{"formula": "NbMo", "sg": "Pm-3m", "case": "-3% strain applied along the [110] axis", "xc": "optB88-vdW", "density of states within about 0.2 eV of the Fermi level [states/eV per atom]": 0.598, "mean Fermi velocity [10⁵ m/s]": 8.349, "energy relative to the unstrained cell [meV/atom]": 9.742, "uniaxial stress, positive in tension [GPa]": -5.976}
{"formula": "ordered NbS1.5Te0.5", "case": "two-dimensional (2D) nanosheet, uniaxial strain of +1.6% parallel to the shortest primitive vector", "xc": "r2SCAN+rVV10", "density of states within about 0.2 eV of the Fermi level [states/eV per atom]": 0.723}
{"formula": "TaMoCo3Cu", "sg": "R3m", "xc": "PBEsol", "density of states within about 0.2 eV of the Fermi level [states/eV per atom]": 1.423, "spin polarisation near the Fermi level [%]": 2.82, "largest spin moment on one atom [μB]": 0.175}
{"formula": "ScIn2Se4", "sg": "R-3m", "xc": "optB88-vdW", "density of states within about 0.2 eV of the Fermi level [states/eV per atom]": 0.515}
{"formula": "TaTi2Se6", "sg": "C2/m", "case": "-3.6% biaxial strain in the (001) plane, other dimensions held", "xc": "optB88-vdW", "density of states within about 0.2 eV of the Fermi level [states/eV per atom]": 0.410}
{"formula": "TiTaNiSi5", "sg": "P4/mmm", "xc": "HSE06", "density of states within about 0.2 eV of the Fermi level [states/eV per atom]": 0.391}
{"formula": "Sc3InO", "sg": "Pm-3m", "case": "+1% strain applied along the [111] axis", "xc": "PBEsol", "density of states within about 0.2 eV of the Fermi level [states/eV per atom]": 0.641, "energy relative to the unstrained cell [meV/atom]": 0.883, "uniaxial stress, positive in tension [GPa]": 1.735}
{"formula": "In2SnSe", "sg": "Pmn21", "xc": "v2-sregTM", "density of states within about 0.2 eV of the Fermi level [states/eV per atom]": 0.109}
{"formula": "Zr4N3", "sg": "Cmmm", "xc": "PBEsol", "density of states within about 0.2 eV of the Fermi level [states/eV per atom]": 0.395}
{"formula": "Y2WMoGe2C", "sg": "Cm", "case": "+3% strain along the [001] axis, no transverse cell relaxation", "xc": "r2SCAN", "remark": "doubtful: the average over energy may be far from the value at the Fermi level itself, and can even change the other way", "density of states within about 0.2 eV of the Fermi level [states/eV per atom]": 0.263}
{"formula": "K2TaAlO6", "sg": "Fm-3m", "xc": "r2SCAN+SOC", "density of states within about 0.2 eV of the Fermi level [states/eV per atom]": 0.587}
{"formula": "Ti2Pd3NiGe3", "sg": "Amm2", "case": "+3% biaxial strain in the (001) plane", "xc": "optB88-vdW", "density of states within about 0.2 eV of the Fermi level [states/eV per atom]": 0.987}